A (201)-oriented surface of YZr₃N₄ (Cmmm, No. 65) (YZr₃N₄-terminated, with YZr₃N₄ beneath) was studied in r2SCAN, where its outward shift δz of outer N atoms with respect to mid-slab equals 0.01 Å, its outward shift δz of outer Zr atoms with respect to mid-slab equals -0.15 Å and its outward shift δz of outer Y atoms with respect to mid-slab equals 0.06 Å.